| compound | case | functional | remark | result |
|---|---|---|---|---|
| Mn at the Σ17 (530)[001] symmetric tilt grain boundary in bcc Mo | substituting for Mo 0.5 Å from the boundary plane, one solute atom per 0.87 nm² | r²SCAN | this method missed its lab check | ΔE_seg (bulk Mo substitutional reference, negative = exothermic segregation) -0.41 eV |
| In at the coincidence-site interface joining Mo(001) to TiN(001) | solute replacing the most open Mo atom, one per 0.79 nm², 8:9 surface-cell coincidence, 45° rotation, strain on TiN -0.7% and -0.7% | r²SCAN | not checked against measurements; an idealized interface, with no sites tried inside the TiN | ΔE_seg (bulk Mo substitutional reference, negative = exothermic segregation) -0.40 eV |
| Mn at the coincidence interface of Mo(110) with β-Si3N4(0001) | one solute atom per 1.05 nm², matched at 15:2 surface cells, rotated by 19.5°, Si3N4 strained by 3.6% and 1.5% | r²SCAN | not checked against measurements; an idealized interface, with no sites tried inside the Si3N4 | solute segregation energy to the lowest-energy site from a substitutional site in bulk Mo (negative if bound) -0.71 eV |
| Ti at the Mo(110)/Si-terminated 3C-SiC(111) coincidence interface | solute replacing the most open Mo atom, one per 0.84 nm², 6:5 surface-cell coincidence, 19.5° rotation, strain on SiC 2.3% and 0.2% | r²SCAN | not checked against measurements; an idealized interface, with no sites tried inside the SiC | ΔE_seg (bulk Mo substitutional reference, negative = exothermic segregation) -0.19 eV |